## AuCuSn$_{2}$(10$\bar{1}$0) surface in P$\bar{3}$m1, trigonal, d$_{slab}$ = 7.5 Å
PBE results
workfunction: 4.17 eV

## CoMnSb$_{2}$V$_{2}$(11$\bar{2}$0) surface in R3m, rhombohedral, d$_{slab}$ = 6.2 Å
PBE results
remark: doubtful
calculated electronic band gap: 0.00 eV

## SSe$_{5}$Sn$_{3}$ in R3, rhombohedral
PBE+D3(BJ) results
conduction-band effective mass: 0.28 m_0

## Cd3HgSTe2Se in Cm, neutral Hg vacancy, 32-atom cell, from the pure elements
r²SCAN results
defect formation enthalpy ΔH$_{f}$: 2.20 eV

## InS, Ge substituting for In in a sheet, 12.5% Ge
PBEsol results
vertical distance between the top and bottom atoms: 5.191 Å
average nearest-neighbor distance at the 4-coordinate dopant site: 2.508 Å
relative variation of the area per atom: -0.102 %

## CdCl$_{2}$ (cadmium dichloride) in R$\bar{3}$m, rhombohedral, free-standing 2D crystal, 5-layer-thick film
r2SCAN+D3(BJ) results
conduction-band effective mass: 0.38 m_0

## B$_{2}$CNi$_{2}$Th in I4/mmm, tetragonal, iron at the nickel position (FeNi), 1 in every 10 substituted
r²SCAN results
lattice parameter a: 3.679 Å
lattice parameter c: 10.15 Å
average nearest-neighbor distance at the 4-coordinate dopant site: 2.050 Å
ΔV/V (per-atom volumes): -0.080 %

## AlCuSSe in Cm, monoclinic, neutral sulfur-on-selenium antisite defect (SSe), -2.25% biaxial epitaxial strain on (11$\bar{2}$0) (ordered-phase indexing), 36-atom simulation cell, elemental phases as reference
PBEsol results
remark: doubtful: it includes the strain energy of another functional's geometry
defect formation enthalpy ΔH$_{f}$: -0.24 eV

## ordered Ga$_{0.2}$Al$_{0.8}$As(100) surface in Imm2, orthorhombic, d$_{slab}$ = 6.1 Å
HSE06@PBE results
ionization energy: 5.70 eV

## ordered Sc$_{0.625}$Al$_{0.375}$N in C2/m, monoclinic, neutral aluminum monovacancy (VAl) (site 2 of 2), 32 atoms per supercell, pure elements as reference
PET-OMat-S (machine-learned potential) results
defect formation enthalpy ΔH$_{f}$: 7.72 eV

## Al$_{5}$GaN$_{6}$(10$\bar{1}$0) surface in P31m, trigonal, d$_{slab}$ = 9.4 Å
PBEsol results
surface energy σ: 2.39 J/m^2

## BaNiS$_{2}$(100) surface in P4/nmm, tetragonal, d$_{slab}$ = 6.5 Å
PBE results
calculated electronic band gap: 0.00 eV